Crystal  Space group  Case  Functional  Remark  Nearest-neighbour distance d_NN of I (neighbour: Mo), charge -1 [Å]  I dopant offset from the lattice site at q = -1 [Å]  Nearest-neighbour distance d_NN of I (neighbour: Si), charge -3 [Å]  I dopant offset from the lattice site at q = -3 [Å]
β-MoSi2  P6222, #180  I-for-Si substitution (I_Si)  DFT-HSE06  this charge state isn't settled  2.60  0.18  2.57  0.33